{"compound": "an O vacancy with added F near the interface of amorphous HfO2 on amorphous SiO2", "system": "2.7 Å into the amorphous HfO2 from interface 1", "method": "hybrid DFT (HSE06)", "remark": "one site in one model; this method missed its lab check", "isotropic Hf-177 hyperfine coupling of the atom with the most spin (charge state 0) [MHz]": -3.1}
{"compound": "a free-standing (-111) film of 6 cation layers cut from monoclinic (P21/c) Hf0.5Zr0.5O2", "system": "Hf and Zr in alternate planes, bare, doped with 1 Be for Hf and 1 O vacancy per 44 Å² cell, dopants in the second cation layer", "method": "LDA on r2SCAN+rVV10 geometries", "remark": "the same calculation in r2SCAN+rVV10 missed its lab check; includes a move of the O vacancy to the surface", "segregation energy from the film's middle (negative if favorable) [eV per Be]": -0.760}
{"compound": "α-cristobalite SiO2(101) slab bearing 4.9 single silanols (≡Si-OH) per square nanometer of surface", "system": "band of the antisymmetric Hf-N stretch of N bonded to two C and Hf (mixed with the rock of CH3 bonded to N; symmetric N-C stretch of CH3 bonded to N; one mode per cell) at the reacting site after the step Zn-O-H* + Hf(NMe2)4 → Zn-O-Hf(NMe2)3* + HNMe2 (earlier: ZnMe2 binds at O-H and loses Me as CH4, then H2O replaces the grafted group's Me with OH, releasing CH4), in-plane cell area of 1.6 nm²", "method": "rev-vdW-DF2", "remark": "not checked against measurements; the product may have lower forms", "infrared intensity (per cell, field normal to the surface) [km/mol]": 2.3}
{"compound": "zinc-blende GaSb", "space_group": "F-43m", "system": "Ga on Sb's site next to a vacancy of Sb, in its lowest form at each charge", "method": "DD-r2SCAN", "remark": "not checked against measurements", "relaxation volume (charge 0) [Å³]": -23.5, "slope of the formation energy with tensile biaxial strain in the (001) plane (charge 0, minimum over orientations) [meV/%]": 50, "slope of the formation energy with tensile biaxial strain in the (001) plane (charge 0, maximum over orientations) [meV/%]": 132, "slope of the formation energy with tensile strain under uniaxial stress along [110] (charge 0, minimum over orientations) [meV/%]": -9, "slope of the formation energy with tensile strain under uniaxial stress along [110] (charge 0, maximum over orientations) [meV/%]": 137}
{"compound": "monoclinic hafnium oxide", "space_group": "P21/c, monoclinic", "system": "N_O-Cu_i associate, charge 0, on the O site with 4 Hf at 2.14 to 2.25 Å, atom: Hf with 6 O at 2.08 to 2.33 Å, 1 N at 2.17 Å and 1 Cu at 2.56 Å, 2.2 Å from the defect", "method": "r2SCAN ΔSCF", "remark": "such values missed their lab check, which had only other elements; the frozen core may make Hf's shifts 10 to 20% too large", "core-level Hf 4f binding-energy shift (relative to the perfect crystal) [eV]": -0.51, "initial-state part of the Hf 4f shift (relative to the perfect crystal) [eV]": -0.32, "final-state (screening) part of the Hf 4f shift (relative to the perfect crystal) [eV]": -0.19}
{"compound": "Ni2Si", "space_group": "Pnma", "system": "free-standing 1.05 nm thick (001) film, 18 atomic layers, both faces Ni-terminated and cut 0.64 Å above the next Si layer, 300 K, current along [100]", "method": "DFT (r2SCAN)", "remark": "not checked against measurements", "ballistic conductance per width [G₀/nm]": 5.80, "ballistic conductance per cross-sectional area [×10¹⁵ S/m²]": 0.427, "ratio to the bulk's ballistic conductance per area": 0.628, "ratio to the bulk's conductivity (at the same constant relaxation time)": 0.476}
{"compound": "amorphous oxide of In and Ga in the atomic ratio 1:5", "system": "O atom (bonded to 3 Ga; 2.85 Å from the defect) at interstitial H (charge -1; as a hydroxyl; nearest metals Ga at 2.2 Å, Ga at 2.4 Å, In at 2.7 Å, In at 3.0 Å and Ga at 3.2 Å)", "method": "DFT (r2SCAN)", "remark": "such values missed their lab check; a learned potential made the glass; metals trap two of the electrons, and in HSE06 such forms are almost never as stable as charge +1; includes a lasting rearrangement of the glass", "quadrupole coupling C_Q of ¹⁷O [MHz]": 4.75, "field-gradient asymmetry η": 0.64}
{"compound": "adsorbed Ru(CO)4 splitting into adsorbed Ru(CO)3 and adsorbed CO on the Al-terminated (100) facet of RuAl, precovered with 5.6 CH3 nm⁻²", "system": "in-plane cell area 1.07 nm²", "method": "optB88-vdW//rev-vdW-DF2", "remark": "the same calculation in rev-vdW-DF2 missed its lab check on clean surfaces' barriers; the layer rearranges into a higher form than its reference, and a lower one may exist", "activation barrier from the adsorbed reactant [eV]": 0.13, "energy of the transition state relative to the gas-phase reactant [eV]": -1.59, "energy of the transition state less that on the clean surface, both relative to the gas [eV]": 1.48}